Computed values

Q: What does r2SCAN ΔSCF on r2SCAN+rVV10 geometries give for a surface N atom (bonded to 5 Ti, and to Hf of the adsorbate; 0.2 Å above the adsorbate-free surface's top heavy atom) beside the adsorbed product of the step Hf(NEtMe)4 → Hf(NEtMe)3* + NEtMe* on pristine TiN (100) facet (coverage 0.86 per nm²) (remark: its lab check passed, but had no case like this; the product may have lower forms; the hole is probably overscreened in this small cell)?
A: The E$_{B}$(N 1s) (E$_{F}$ = 0, calibrated to one experimental line) is 397.49 eV, the N 1s BE shift from the substrate signal is 0.27 eV and the final-state term of ΔE$_{B}$(N 1s) relative to the substrate peak is 0.06 eV.

Task: estimate the HSE06 on r2SCAN geometries result for Na interstitial in a-Zn$_{2}$SiO$_{4}$ (charge +1, mean over cells) (remark: not checked against measurements; a learned potential made the glass; may be too low, as a lower state was found).
Answer: E$_{m}$ for migration 10 Å away from the lowest-energy site 1.98 eV

Task: estimate the r2SCAN+rVV10 result for one Cl2 molecule in amorphous Si$_{28}$B$_{6}$P$_{4}$O$_{75}$ (BPSG, 3 B : 2 P : 14 Si) (at one cell's bottleneck, in a ring of 6 Si, 1 B, 1 P and 8 O atoms, centred 1.83 Å from the nearest atom of the undisturbed glass, closest contact Cl to O 2.69 Å) (remark: the glass is a bond-switching model; a lower path may be missing).
Answer: hop distance over the barrier 3.3 Å, maximum net host-atom displacement Δr$_{max}$ for the jump 1.1 Å, activation energy for that single hop out of the shallower well (coarser computational settings) 0.18 eV and single-hop migration barrier from the deeper site (coarser settings) 1.75 eV

Q: What does CCSD(T)//ωB97X-D3(BJ) give for the gas-phase dissociation InMe2(NHMe) → InMe2 + NHMe (remark: not checked against measurements)?
A: The 0 K bond dissociation energy is 3.02 eV.

Q: What does LDA on rescaled PBEsol geometries give for the type-B ledge (close-packed, with a triangular microfacet as its riser) on the (111)-oriented surface of nickel disilicide (fluorite structure, unreconstructed, terrace ending in a whole Si-Ni-Si layer, one layer high, from the vicinal (553) surface with terraces 14.3 Å wide, lowest-energy edge termination in PBEsol at midway chemical potentials, whose least coordinated atom is Ni with 6 neighbours, stoichiometric) (remark: rough, as it depends on the slab's thickness; such dipoles came out smaller than the few measured ones)?
A: The step-edge dipole p$_{step}$ per unit cell along the step (positive if the work function drops) is -0.156 D.

Task: estimate the r2SCAN on r2SCAN+rVV10 geometries result for one H2O molecule in amorphous phase of InGaZnO$_{4}$ (remark: not checked against measurements; a learned potential made the glass; for the intact gas, which may also react with the glass).
Answer: dissolution energy at the most favourable site (referenced to the free gas, negative for binding, 5-cell median) -0.56 eV

Q: What does rev-vdW-DF2 give for Nb6Zn7 in R-3m (remark: not checked against measurements)?
A: The harmonic formation enthalpy at 298 K is -0.138 eV per atom.

Q: What does r2SCAN-D4//ωB97X-D3(BJ) give for the gas-phase reaction HfCpCl3 + Si(NH2)4 → Hf(NHSi(NH2)3)Cl3 + CpH (second reactant: a molecular model of an amino group; surface modeled: silicon nitride) (remark: not checked against measurements; the pair has a much lower bound form, so the molecule may stay on the site instead; the new group bends back onto the metal, which a surface may not allow)?
A: The enthalpy change of the reaction at 298 K is 11.8 kJ mol⁻¹.